Calculated properties

Q: What does HSE06 on r²SCAN+rVV10 geometries give for antipolar orthorhombic (Pbca) Hf0.5Zr0.5O2 with Ba on 3.12% of the cation sites and compensating vacancies on 1.56% of the O sites (clamped to the polar phase's (001) plane at -1% biaxial strain, in its own lowest orientation, one quasi-random Zr16Hf15BaO63 cell) (remark: not checked against measurements)?
A: The computed energy band gap (counting any defect levels) is 5.56 eV.

Task: estimate the RPBE at r²SCAN's lattice result for the nitrogen–antimony complex (NO–SbSn) in rutile SnO2 (charge state 0, Cs symmetry).
Answer: d(N–Sb) at the defect 1.972 angstrom